melt-quenched amorphous Al0.37Si0.33B0.3O1.13N0.36 by r²SCAN+rVV10 (remark: a learned potential made the glass) → volumetric mass density 2.604 g/cm3, Young's modulus 114 GPa, mean number of nearest neighbours around a cation 3.83, mean bond distance 1.665 Å, ΔEf -2.42 eV per atom
amorphous Zn65Hf30Ga5 oxide by r²SCAN+rVV10 (remark: a learned potential made the glass) → volumetric mass density 7.085 g/cm3, Young's modulus 107 GPa, mean number of nearest neighbours around a cation 4.83, mean bond distance 2.028 Å, ΔEf -2.40 eV per atom